Crystal	Functional	Remark	Bond dissociation energy D_0 [eV]
unimolecular decomposition of MoOF4(g) to MoOF3(g) and F(g)	CCSD(T)//ωB97X-D3(BJ)	not checked against measurements; some of this molecule's thresholds have a large triples correction	4.41
the gas-phase dissociation GeMe3(OMe) → GeMe3 + OCH3	PBE0-D3(BJ)//ωB97X-D3(BJ)	not checked against measurements	3.79
gas-phase dissociation HfCl4(OMe2) → HfCl4 + Me2O	r2SCAN-D4//ωB97X-D3(BJ)	not checked against measurements	0.70
the gas-phase dissociation SiH(OEt)2 → SiH(OEt) + OEt	PBE0-D3(BJ)//ωB97X-D3(BJ)	not checked against measurements; a structure keeps a stray imaginary mode	3.27